Relaxed structures from a DFT study of a Si vacancy near the interface of HfO2/SiO2 on Si(110)

They can include metastable forms and reference structures, such as a clean host or a free molecule. Learned potentials proposed many of the starting structures, and made any amorphous part.

A periodic cell (H4Hf34O130Si121, charge -2), relaxed in r2SCAN:
289
Lattice="10.8885 0 0 0 11.549 0 -0.6497 0.8591 35.8661" pbc="T T T"
Si 1.235 3.916 0.134
Si 2.656 9.926 0.151
Si 6.669 3.984 0.348
Si 7.888 6.03 0.259
Si 6.643 8.028 0.301
Si 7.921 10.05 0.334
Si 2.597 2.06 0.432
Si 1.182 0.171 0.508
Si 6.548 0.389 0.533
Si 8.097 2.122 0.485
Si 3.788 6.003 2.013
Si -0.031 4.207 2.178
Si 9.273 5.973 2.22
Si 5.254 7.873 2.226
Si 10.605 7.901 2.162
Si 3.922 9.82 2.183
Si 3.941 2.219 2.34
Si 9.549 2.214 2.3
Si 5.279 4.173 2.283
Si 9.302 9.859 2.271
Si 5.186 0.246 2.378
Si 10.739 0.181 2.407
Si 2.662 6.033 4.1
Si 1.174 7.881 4.075
Si 6.632 7.932 4.146
Si 2.537 9.813 4.117
Si 6.668 0.257 4.204
Si 2.52 2.198 4.209
Si 8.053 2.187 4.172
Si 6.644 4.075 4.191
Si 1.23 4.168 4.181
Si 7.981 5.993 4.178
Si 7.973 9.862 4.214
Si 1.236 0.217 4.254
Si 5.271 0.247 6.093
Si 10.73 0.221 6.129
Si 3.909 2.173 6.115
Si 9.387 2.164 6.126
Si 5.275 4.085 6.108
Si 10.739 4.106 6.118
Si 3.904 6.01 6.105
Si 9.362 6.018 6.084
Si 5.282 7.913 6.072
Si 10.75 7.926 6.054
Si 3.93 9.838 6.053
Si 9.365 9.845 6.119
Si 1.229 0.219 8.004
Si 6.626 0.233 8.021
Si 2.566 2.162 8.043
Si 6.635 4.078 8.03
Si 7.992 6.012 8.001
Si 1.221 7.931 8
Si 6.609 7.921 8.005
Si 2.59 9.848 8.014
Si 7.98 9.838 8.038
Si 8.003 2.159 8.056
Si 1.206 4.085 8.077
Si 2.582 5.995 8.068
Si 10.699 11.75 9.847
Si 9.407 6.022 9.879
Si -0.136 7.943 9.928
Si 5.25 7.908 9.938
Si 5.27 11.78 9.948
Si 9.398 2.144 9.979
Si 3.891 2.165 9.995
Si -0.167 4.095 10.022
Si 5.309 4.056 9.985
Si 3.908 5.958 10.035
Si 9.347 9.84 9.96
Si 3.911 9.85 9.995
Si 1.118 11.756 11.739
Si 2.371 2.192 11.838
Si 6.846 4.042 11.802
Si 8.09 6.016 11.783
Si 6.697 7.896 11.777
Si 6.663 11.791 11.839
Si 1.237 7.893 11.852
Si 8.028 9.843 11.93
Si 2.521 9.867 11.945
Si 8.109 2.078 11.962
Si 2.54 5.963 11.993
Si 1.021 4.089 12.096
Si 5.369 4.114 13.536
Si 5.15 0.451 13.6
Si 3.826 2.357 13.598
Si 5.374 8.016 13.675
Si 4.089 9.937 13.732
Si -0.131 11.722 13.695
Si 4.053 6.018 13.812
Si 9.285 6.015 13.791
Si -0.077 7.808 13.764
Si 9.476 9.705 13.83
Si 9.221 1.91 14.1
Si 10.443 4.005 14.136
O 1.231 11.848 14.688
H 5.863 0.707 14.857
H 8.303 6.237 14.893
O 6.335 8.343 14.979
O 3.28 2.787 15.142
O 5.629 3.963 15.218
O 0.829 7.832 15.185
O 3.5 5.489 15.321
O 8.748 9.353 15.291
O 8.245 1.484 15.409
O 3.837 9.733 15.373
O 0.245 4.233 15.665
Si 4.101 4.039 15.85
Si 7.268 9.236 15.933
O 6.835 10.793 16.142
Si 1.238 11.541 16.258
O 0.405 10.165 16.44
Si 7.609 0.596 16.625
Si 0.909 8.631 16.573
Si 3.432 9.918 16.898
O 0.496 1.167 17.024
O 2.679 11.357 16.964
Si -0.135 4.504 17.196
O 2.406 8.685 17.201
O 4.043 3.922 17.45
O 9.399 5.392 17.37
O 7.19 8.493 17.361
O 6.528 1.428 17.537
O -0.056 8.006 17.688
O 8.779 11.668 17.657
O 1.056 5.251 18.014
O 10.407 3.179 18.059
O 4.519 9.918 18.108
Si 0.468 1.938 18.415
Si 8.637 5.758 18.723
O 7.045 5.884 18.659
O 1.928 2.323 19.029
Si 6.507 1.806 19.118
O 8.975 7.334 19.18
Hf 6.846 7.941 19.181
Si 10.478 8.004 19.24
O 7.305 3.168 19.363
Hf 3.646 3.713 19.356
Hf 9.117 11.141 19.503
Si 1.244 5.543 19.617
O -0.114 1.02 19.659
O 4.765 7.901 19.677
Si 4.215 9.477 19.659
O 4.999 2.06 19.765
O 2.829 5.576 19.86
O 7.709 9.626 19.889
O 7.252 0.615 19.984
O 0.579 6.985 20.006
O 10.376 9.445 19.973
O 8.991 4.994 20.109
O 2.721 9.797 20.138
O 0.571 4.369 20.501
O 5.016 4.781 20.517
Hf 6.99 4.555 20.743
O 5.219 10.122 20.75
O 6.694 6.722 21.032
Hf 1.605 1.474 21.093
O 2.993 2.96 21.161
Hf 4.484 6.638 21.437
O 9.027 11.296 21.546
Hf 6.903 10.762 21.609
O 3.171 12.031 21.802
Hf 10.089 4.67 21.943
Hf 4.583 2.11 22.01
O 3.078 7.961 22.026
O 0.719 11.199 22.003
O 6.384 3.063 22.077
O 9.54 7.437 22.106
Hf 9.986 9.43 22.235
Hf 2.485 9.995 22.151
O 8.065 5.023 22.553
O 7.787 9.206 22.598
O 5.653 12.004 22.636
O 9.448 2.876 22.698
O 3.396 5.573 22.82
Hf 7.725 7.127 22.831
O 1.014 2.158 22.856
O 0.517 5.547 23.017
O 0.939 8.781 22.954
O 5.598 7.408 23.126
Hf 10.141 0.873 23.255
Hf 1.777 6.982 23.473
O 3.744 2.885 23.752
Hf 7.58 2.914 23.763
O 3.778 10.012 23.773
O 8.241 0.985 23.924
O 9.782 10.481 23.895
O 5.96 4.691 24.471
Hf 3.995 4.836 24.568
O 6.281 10.122 24.635
Hf 4.965 11.671 24.595
Hf 4.876 8.489 24.659
O 6.04 1.876 24.787
Hf 1.901 2.278 24.782
O 8.335 6.736 24.769
O 3.325 7.129 24.845
O 0.199 1.101 25.031
O 3.121 0.746 25.281
O 2.069 4.266 25.31
O 0.687 6.809 25.38
Hf 8.276 10.534 25.425
O 7.947 3.529 25.656
Hf 7.148 5.457 26.038
O 5.856 7.086 26.029
O 9.705 9.214 26.005
Hf 9.802 7.34 26.144
O 8.906 11.993 26.514
O 4.517 9.241 26.64
O 5.276 11.81 26.647
Hf 6.405 2.359 26.737
O 3.873 5.434 26.677
Hf 1.727 5.675 26.847
O 1.582 2.018 26.909
O 7.36 9.811 27.071
Hf -0.081 12.003 27.093
O 4.377 2.582 27.172
O 8.571 6.159 27.349
Hf 3.25 0.779 27.447
O 6.214 4.289 27.413
Hf 4.465 7.346 27.516
O 1.767 10.798 27.501
O 0.122 4.66 27.578
O 2.455 7.547 27.668
O -0.108 7.403 28.007
Hf 5.743 10.209 27.962
Hf 4.378 4.19 28.435
Hf 1.133 8.974 28.443
O -0.422 1.698 28.512
O 6.787 1.656 28.503
O 2.436 4.55 28.503
O -0.499 10.381 28.523
Hf 1.008 3.028 28.735
Hf 9.743 5.696 29.032
O 5.367 8.511 28.994
O 4.314 11.451 29.028
O 4.905 6.058 29.064
O 2.644 1.847 29.257
O 8.024 11.304 29.584
O 8.205 4.654 29.735
Si 9.454 10.591 29.849
Si 7.309 1.165 29.941
O 0.151 4.362 30.116
O 4.693 3.31 30.3
O 1.615 8.652 30.278
O 9.042 9.144 30.321
Hf 4.131 1.188 30.6
O 8.344 2.208 30.566
O 9.71 6.776 30.674
Hf 5.354 7.199 30.713
O 6.054 0.911 30.913
O -0.527 11.4 30.902
Si 8.14 3.739 31.063
O 7.202 7.495 31.219
Si 8.765 7.918 31.33
O 3.94 8.306 31.45
O 0.377 2.273 31.479
Si 0.005 3.853 31.676
Si 5.177 4.024 31.736
O 4.805 5.566 31.736
Si 2.36 8.365 31.737
O 6.77 3.871 31.885
Si -0.253 0.885 32.105
O 9.355 4.051 32.093
O 3.279 11.81 32.054
O 1.907 7.009 32.497
O 1.042 4.577 32.643
O 2.011 9.587 32.702
O 4.417 3.028 32.778
O 9.075 8.467 32.816
O 9.263 1.167 32.89
Si 2.302 11.106 33.137
O 0.868 11.848 33.085
Si 1.039 6.014 33.439
O -0.476 6.507 33.514
Si 9.549 7.708 34.207
Si 4.367 2.984 34.433
Si 8.911 1.229 34.475
O 2.879 11.162 34.647
O 8.222 6.971 34.805
O 8.071 11.437 34.826
O 8.101 2.589 34.851
O 2.825 2.887 34.873
O 5.053 4.379 34.916
O 5.137 1.664 34.958
O 1.494 5.775 34.978
H 5.088 8.889 34.974
H -0.556 4.343 35.139
O -0.551 1.353 35.187
O 1.261 9.379 35.632
Si -0.425 9.263 35.781

A periodic cell (H4Hf34O130Si121), relaxed in r2SCAN:
289
Lattice="10.8885 0 0 0 11.549 0 -0.6497 0.8591 35.8661" pbc="T T T"
Si 2.65 9.837 0.054
Si 6.763 7.774 0.191
Si 7.926 9.907 0.236
Si 8.133 5.829 0.293
Si 6.795 3.858 0.396
Si 1.277 0.175 0.519
Si 6.532 0.265 0.462
Si 8.139 1.945 0.529
Si 2.684 2.099 0.483
Si 1.894 4.258 0.992
O 1.07 7.391 1.125
Si 5.207 7.579 2.051
Si 3.889 9.558 2.115
Si 9.42 9.67 2.15
Si 3.751 5.534 2.184
Si 9.589 1.996 2.348
Si 5.388 3.832 2.33
Si 9.388 5.785 2.305
Si 10.787 7.673 2.286
Si 5.237 11.487 2.344
Si 4.013 1.905 2.394
Si 0.011 3.968 2.412
Si 10.837 11.562 2.419
Si 6.591 7.674 4.062
Si 2.606 9.612 4.142
Si 8.043 9.577 4.106
Si 8.09 1.957 4.198
Si 6.716 3.873 4.25
Si 8.031 5.811 4.213
Si 1.215 7.717 4.244
Si 6.736 11.544 4.164
Si 2.584 1.978 4.271
Si 2.605 5.792 4.253
Si 1.288 11.556 4.292
Si 1.225 3.902 4.397
Si 3.983 1.964 6.15
Si 9.38 5.83 6.149
Si 5.327 7.735 6.064
Si 9.366 9.63 6.099
Si 3.984 9.659 6.075
Si 5.354 11.586 6.089
Si 10.745 11.56 6.139
Si 9.392 1.948 6.174
Si 5.33 3.892 6.15
Si 3.971 5.821 6.159
Si 10.762 7.735 6.171
Si 10.724 3.892 6.267
Si 6.638 7.755 8.015
Si 2.628 9.686 8.033
Si 8.004 9.669 8.042
Si 1.251 11.592 8.013
Si 6.655 11.606 8.047
Si 2.605 1.98 8.064
Si 8.023 1.979 8.101
Si 6.67 3.907 8.077
Si 2.611 5.824 8.101
Si 8.012 5.847 8.052
Si 1.265 7.768 8.072
Si 1.242 3.907 8.16
Si 9.443 5.882 9.912
Si 5.269 7.771 9.943
Si -0.161 11.608 9.858
Si 3.912 2.017 10.024
Si 9.434 2.002 10.007
Si 5.33 3.909 10.016
Si -0.107 7.804 9.979
Si 3.929 9.71 10.021
Si 9.379 9.699 9.961
Si 5.289 11.633 9.965
Si -0.134 3.954 10.085
Si 3.94 5.816 10.058
Si 6.878 3.922 11.814
Si 8.109 5.903 11.802
Si 6.721 7.784 11.776
Si 1.138 11.639 11.75
Si 6.691 11.673 11.841
Si 2.386 2.073 11.856
Si 1.258 7.774 11.902
Si 8.055 9.728 11.927
Si 8.134 1.96 11.973
Si 2.566 5.848 12.008
Si 2.534 9.75 11.966
Si 1.049 3.977 12.148
Si 5.397 4.013 13.54
Si 5.17 0.356 13.589
Si 3.848 2.261 13.605
Si 5.403 7.939 13.679
Si 4.108 9.849 13.743
Si -0.123 11.658 13.698
Si 4.099 5.929 13.808
Si 9.291 5.935 13.814
Si -0.066 7.727 13.814
Si 9.503 9.635 13.839
Si 9.232 1.843 14.116
Si 10.456 3.936 14.167
O 1.242 11.827 14.666
H 5.899 0.616 14.831
H 8.287 6.14 14.898
O 6.378 8.307 14.952
O 3.299 2.702 15.136
O 5.647 3.869 15.214
O 0.83 7.777 15.23
O 3.522 5.402 15.295
O 8.762 9.324 15.29
O 8.234 1.448 15.398
O 3.863 9.661 15.376
O 0.25 4.208 15.678
Si 4.117 3.957 15.848
Si 7.279 9.212 15.934
O 6.843 10.768 16.14
Si 1.254 11.533 16.243
O 0.424 10.152 16.407
Si 7.601 0.577 16.636
Si 0.915 8.621 16.599
Si 3.447 9.904 16.897
O 2.706 11.349 16.914
O 0.513 1.162 17.004
Si -0.147 4.507 17.207
O 2.413 8.682 17.217
O 4.05 3.878 17.44
O 9.394 5.407 17.361
O 7.188 8.471 17.351
O 6.516 1.423 17.527
O -0.059 8.035 17.719
O 8.782 11.668 17.653
O 10.391 3.172 18.045
O 1.042 5.264 18.015
O 4.53 9.942 18.102
Si 0.466 1.938 18.397
O 7.034 5.906 18.648
Si 8.625 5.784 18.712
O 1.917 2.343 19.013
Si 6.487 1.836 19.106
O 8.959 7.359 19.182
Hf 6.832 7.968 19.188
O 7.275 3.205 19.337
Si 10.458 8.03 19.27
Hf 3.628 3.749 19.351
Hf 9.099 11.168 19.513
O -0.119 1.03 19.642
Si 1.228 5.566 19.62
O 4.75 7.954 19.68
Si 4.201 9.531 19.659
O 4.98 2.093 19.76
O 2.816 5.619 19.842
O 7.681 9.664 19.879
O 7.237 0.654 19.976
O 0.554 6.998 20.025
O 10.355 9.477 19.992
O 8.984 5.014 20.095
O 2.701 9.856 20.113
O 0.566 4.378 20.494
O 4.997 4.817 20.508
Hf 6.976 4.593 20.726
O 5.188 10.186 20.757
O 6.678 6.753 21.008
Hf 1.572 1.536 21.085
O 2.965 3.02 21.147
Hf 4.454 6.686 21.41
Hf 6.872 10.822 21.611
O 9 11.35 21.553
O 3.142 0.548 21.78
Hf 10.076 4.693 21.93
Hf 4.561 2.172 21.987
O 3.057 8.028 22.015
O 0.687 11.268 22.015
O 6.366 3.118 22.07
O 9.519 7.515 22.095
Hf 2.458 10.065 22.127
Hf 9.955 9.497 22.25
O 8.061 5.077 22.542
O 7.745 9.261 22.583
O 5.632 12.082 22.639
O 9.414 2.912 22.687
O 0.98 2.23 22.85
O 3.355 5.641 22.795
Hf 7.706 7.185 22.8
O 0.916 8.853 22.949
O 0.485 5.61 22.992
O 5.57 7.465 23.077
Hf 10.106 0.934 23.265
Hf 1.745 7.051 23.448
O 3.721 2.966 23.732
O 3.761 10.119 23.735
Hf 7.554 2.984 23.762
O 8.212 1.05 23.945
O 9.732 10.539 23.922
O 5.941 4.788 24.439
Hf 3.973 4.905 24.527
Hf 4.853 8.582 24.578
O 6.269 10.223 24.641
Hf 4.936 11.768 24.589
O 6.02 1.972 24.808
Hf 1.854 2.387 24.759
O 8.29 6.863 24.753
O 3.296 7.224 24.824
O 0.144 1.231 25.05
O 3.091 0.882 25.28
O 2.025 4.375 25.258
O 0.621 6.899 25.351
Hf 8.247 10.643 25.472
O 7.925 3.628 25.648
Hf 7.101 5.562 26.003
O 5.818 7.2 25.987
Hf 9.752 7.468 26.12
O 9.724 9.366 26.104
O 4.44 9.362 26.527
O 8.835 12.141 26.537
O 3.839 5.508 26.631
O 5.232 11.934 26.638
Hf 6.431 2.447 26.758
Hf 1.68 5.763 26.794
O 1.546 2.197 26.921
Hf -0.154 0.661 27.109
O 7.311 9.932 27.129
O 4.389 2.679 27.225
O 8.533 6.26 27.31
Hf 3.194 0.951 27.425
O 6.206 4.389 27.404
Hf 4.355 7.465 27.404
O 1.673 10.988 27.358
O 2.356 7.645 27.549
O 0.086 4.778 27.603
Hf 5.617 10.32 27.884
O -0.184 7.526 27.981
Hf 1.05 9.182 28.2
Hf 4.365 4.335 28.406
O 6.905 1.72 28.504
O -0.471 1.923 28.529
O 2.417 4.699 28.488
O -0.514 10.565 28.602
Hf 0.986 3.215 28.782
O 5.054 8.686 28.919
Hf 9.696 5.843 28.977
O 4.873 6.22 28.989
O 4.273 11.602 28.999
O 2.597 1.998 29.287
O 8.172 4.799 29.733
O 8.191 11.471 29.82
Si 7.389 1.308 29.983
O 1.718 9.184 29.98
Si 9.666 10.868 30.041
O 0.168 4.604 30.209
O 4.683 3.476 30.298
Hf 4.157 1.339 30.549
O 9.543 7.019 30.547
Hf 5.249 7.419 30.589
O 8.373 2.391 30.652
O 7.093 8.065 30.711
O 6.073 1.083 30.885
O 9.429 9.527 30.877
O -0.212 11.836 30.866
Si 8.126 3.928 31.085
Si 8.625 8.162 31.197
O 3.803 8.429 31.422
Si 2.229 8.718 31.454
Si 5.174 4.204 31.718
O 4.857 5.762 31.694
O 0.448 2.691 31.816
Si -0.02 4.253 31.81
O 6.757 4.025 31.917
O 1.366 7.419 31.886
O 9.294 4.357 32.139
O 3.412 11.968 32.08
Si -0.091 1.194 32.19
O 1.901 9.843 32.555
O 4.413 3.214 32.788
O 8.501 8.075 32.813
O 9.357 1.188 32.918
O 0.796 5.17 32.878
Si 2.38 11.281 33.095
Si 0.693 6.79 33.222
O 1.036 12.169 33.185
Si 9.505 7.563 33.953
Si 4.407 3.047 34.418
Si 8.953 1.103 34.474
O 1.475 7.521 34.526
O 2.951 11.096 34.609
H 5.285 8.549 34.816
O 10.133 8.86 34.773
O 8.147 11.267 34.77
O 5.119 1.676 34.935
O 8.137 2.443 34.897
O 2.868 3.014 34.913
O 5.157 4.385 34.966
O 8.641 6.629 34.971
O -0.566 1.145 35.288
Si 0.743 8.706 35.445
H 0.702 5.676 35.609

A periodic cell (H4Hf34O130Si121, charge +2), relaxed in HSE06:
289
Lattice="10.8885 0 0 0 11.549 0 -0.6497 0.8591 35.8661" pbc="T T T"
Si 6.777 7.666 0.121
Si 8.024 5.613 0.179
Si 7.858 9.793 0.221
Si 2.933 10.205 0.325
Si 6.468 0.183 0.406
Si 2.559 2.054 0.384
Si 6.686 3.721 0.443
Si 8.088 1.823 0.538
Si 1.063 3.832 0.513
Si 2.134 5.915 0.472
Si 1.165 0.145 0.56
O 1.136 7.188 0.901
Si 3.883 5.824 2.14
Si -0.02 7.532 2.099
Si 5.41 7.646 2.107
Si 9.432 9.548 2.077
Si 9.356 5.713 2.163
Si 5.2 0.07 2.325
Si 3.857 1.984 2.34
Si 5.26 3.877 2.3
Si 4.03 9.561 2.267
Si 9.412 1.851 2.433
Si 10.682 3.79 2.435
Si 10.757 11.484 2.459
Si 8.028 5.79 4.125
Si 1.183 7.691 4.143
Si 6.66 7.694 4.116
Si 8.077 9.578 4.077
Si 6.64 3.887 4.205
Si 2.6 5.808 4.162
Si 2.575 9.591 4.163
Si 6.685 11.513 4.167
Si 7.967 1.932 4.256
Si 2.524 1.966 4.257
Si 1.207 3.904 4.288
Si 1.257 11.535 4.293
Si 3.959 1.951 6.115
Si 5.296 3.889 6.127
Si 3.932 5.805 6.111
Si 9.363 5.812 6.077
Si 5.305 7.713 6.056
Si 10.734 7.725 6.091
Si 3.949 9.625 6.09
Si 9.357 9.637 6.079
Si 5.304 11.551 6.077
Si 10.719 11.562 6.139
Si 9.368 1.957 6.163
Si 10.723 3.896 6.196
Si 2.587 1.975 8.035
Si 6.647 3.899 8.046
Si 7.996 5.832 7.994
Si 6.619 7.738 8
Si 1.228 7.75 8.014
Si 2.587 9.666 8.026
Si 7.981 9.656 8.011
Si 1.235 11.591 8
Si 6.637 11.597 8.012
Si 8.004 1.975 8.088
Si 1.221 3.896 8.111
Si 2.581 5.817 8.06
Si 10.707 11.6 9.841
Si 9.425 5.863 9.858
Si -0.133 7.787 9.931
Si 5.248 7.757 9.924
Si 9.361 9.687 9.925
Si 5.262 11.622 9.92
Si 3.895 2.01 9.994
Si 9.412 1.991 9.993
Si -0.15 3.939 10.046
Si 5.306 3.903 9.982
Si 3.913 5.807 10.021
Si 3.906 9.695 9.997
Si 8.09 5.888 11.747
Si 6.708 7.771 11.749
Si 1.125 11.633 11.731
Si 2.379 2.064 11.835
Si 6.855 3.914 11.774
Si 6.666 11.656 11.787
Si 8.098 1.948 11.948
Si 1.234 7.758 11.859
Si 2.509 9.734 11.935
Si 8.037 9.718 11.884
Si 2.547 5.837 11.978
Si 1.032 3.965 12.113
Si 5.155 0.329 13.543
Si 5.384 4.009 13.512
Si 3.852 2.25 13.587
Si 5.394 7.927 13.657
Si 4.09 9.826 13.704
Si -0.148 11.662 13.671
Si 4.088 5.917 13.782
Si 9.267 5.921 13.76
Si -0.098 7.715 13.774
Si 9.486 9.633 13.8
Si 9.198 1.836 14.091
Si 10.426 3.926 14.134
O 1.2 11.868 14.645
H 5.945 0.528 14.756
H 8.253 6.122 14.834
O 6.357 8.321 14.927
O 3.312 2.695 15.113
O 5.645 3.873 15.178
O 0.783 7.745 15.193
O 8.732 9.33 15.237
O 3.52 5.389 15.265
O 3.849 9.628 15.331
O 8.231 1.439 15.389
O 0.204 4.197 15.645
Si 4.123 3.952 15.829
Si 7.265 9.219 15.91
O 6.846 10.775 16.143
Si 1.247 11.517 16.209
O 0.423 10.132 16.32
Si 7.611 0.577 16.64
Si 0.892 8.602 16.551
Si 3.428 9.869 16.851
O 2.705 11.317 16.854
O 0.529 1.11 17.037
Si -0.16 4.485 17.184
O 2.39 8.653 17.161
O 7.185 8.47 17.323
O 4.054 3.87 17.42
O 9.378 5.373 17.364
O 6.534 1.428 17.533
O -0.078 8.061 17.695
O 8.789 11.669 17.656
O 10.413 3.145 18.021
O 1.025 5.25 17.984
O 4.495 9.904 18.07
Si 0.488 1.923 18.402
Si 8.628 5.77 18.715
O 7.039 5.905 18.654
O 1.933 2.333 19.026
Si 6.506 1.839 19.108
O 8.965 7.349 19.168
Hf 6.85 7.969 19.158
Si 10.462 8.029 19.248
O 7.282 3.21 19.348
Hf 3.64 3.74 19.337
Hf 9.116 11.179 19.513
Si 1.222 5.55 19.585
Si 4.2 9.535 19.64
O -0.102 1.038 19.661
O 4.774 7.967 19.694
O 5.004 2.091 19.774
O 2.81 5.591 19.806
O 7.689 9.669 19.866
O 7.264 0.664 19.979
O 0.56 6.989 19.984
O 10.354 9.47 19.986
O 8.982 5.013 20.106
O 2.709 9.847 20.125
O 0.561 4.372 20.475
O 4.998 4.816 20.522
Hf 6.978 4.587 20.738
O 5.189 10.229 20.711
O 6.684 6.747 21.005
Hf 1.581 1.546 21.103
O 2.983 3.013 21.151
Hf 4.48 6.693 21.407
Hf 6.876 10.818 21.579
O 9.008 11.347 21.567
O 3.15 0.553 21.785
Hf 10.087 4.67 21.926
Hf 4.576 2.16 21.984
O 3.099 8.043 22.038
O 0.697 11.275 22.041
O 6.382 3.114 22.103
O 9.537 7.541 22.104
Hf 2.481 10.072 22.13
Hf 9.967 9.507 22.244
O 8.084 5.077 22.546
O 7.736 9.266 22.564
O 9.436 2.888 22.721
O 5.66 12.082 22.674
O 3.364 5.647 22.798
Hf 7.72 7.197 22.768
O 1.008 2.206 22.905
O 0.939 8.859 22.934
O 0.498 5.617 22.954
O 5.591 7.467 23.074
Hf 10.142 0.918 23.321
Hf 1.762 7.051 23.419
O 3.803 10.147 23.742
O 3.727 2.952 23.756
Hf 7.577 2.954 23.785
O 8.266 1.047 24.043
O 9.737 10.508 23.952
O 5.92 4.806 24.462
Hf 3.953 4.913 24.532
Hf 4.863 8.59 24.556
Hf 4.994 11.772 24.633
O 8.296 6.894 24.74
O 6.313 10.235 24.7
Hf 1.9 2.369 24.79
O 3.319 7.228 24.823
O 6.052 1.981 24.872
O 0.204 1.19 25.117
O 2.04 4.347 25.318
O 0.652 6.869 25.302
O 3.155 0.882 25.38
Hf 8.294 10.636 25.518
O 7.925 3.649 25.664
Hf 7.092 5.586 25.961
O 5.831 7.219 25.985
Hf 9.791 7.469 26.047
O 9.797 9.363 26.189
O 4.476 9.386 26.517
O 8.904 12.096 26.618
O 3.815 5.531 26.663
O 5.305 11.966 26.718
Hf 6.476 2.489 26.817
Hf 1.659 5.81 26.834
O 1.598 2.159 26.997
O 7.355 9.92 27.191
Hf -0.099 12.155 27.168
O 8.579 6.264 27.267
O 4.44 2.673 27.351
O 6.204 4.444 27.402
Hf 4.365 7.488 27.384
Hf 3.265 0.953 27.5
O 2.388 7.687 27.544
O 1.69 10.948 27.504
O 0.093 4.697 27.625
O -0.02 7.342 27.849
Hf 5.65 10.314 27.888
Hf 1.059 9.134 28.289
Hf 4.37 4.394 28.423
O 2.41 4.737 28.547
O -0.389 1.844 28.621
O 7.124 1.943 28.59
Hf 1.039 3.179 28.761
O -0.518 10.426 28.796
Hf 9.729 5.84 28.87
O 4.972 8.723 28.921
O 4.896 6.27 28.997
O 4.376 11.645 29.088
O 2.662 2.027 29.394
O 8.153 5.068 29.92
O 8.335 11.664 29.987
Si 7.524 1.496 30.078
O 1.761 9.02 30.067
O 9.716 7.268 30.237
Si 9.701 10.857 30.215
O 4.771 3.56 30.332
O 0.086 4.538 30.267
O 7.144 8.19 30.449
Hf 5.306 7.5 30.548
Hf 4.241 1.387 30.621
O 8.446 2.635 30.84
O 6.177 1.262 30.932
Si 8.636 8.143 31.027
O -0.085 11.777 30.989
Si 8.087 4.153 31.2
O 9.308 9.608 31.175
O 3.979 8.593 31.488
Si 2.391 8.739 31.53
O 4.854 5.857 31.71
Si 5.171 4.304 31.754
Si 0.061 4.273 31.852
O 0.221 2.705 32.028
O 6.77 4.212 32.095
O 1.73 7.382 32.121
O 3.501 12.02 32.208
Si -0.088 1.138 32.303
O 9.339 4.816 32.349
O 8.337 7.392 32.466
O 1.957 9.888 32.571
O 4.406 3.252 32.772
O 1.11 5.016 32.812
O 9.34 1.024 32.965
Si 2.421 11.303 33.143
O 1.111 12.232 33.279
Si 9.066 6.308 33.355
Si 1.186 6.564 33.362
O -0.369 6.849 33.71
Si 4.346 2.992 34.386
Si 8.912 0.914 34.502
O 8.223 6.016 34.669
O 1.973 6.885 34.748
O 2.909 10.992 34.71
O 8.011 11.135 34.715
H 5.173 8.495 34.84
O 5.051 1.608 34.883
O 2.797 2.931 34.856
O 8.238 2.312 34.981
O 5.066 4.305 34.998
H -0.508 4.527 35.22
O -0.61 12.253 35.311
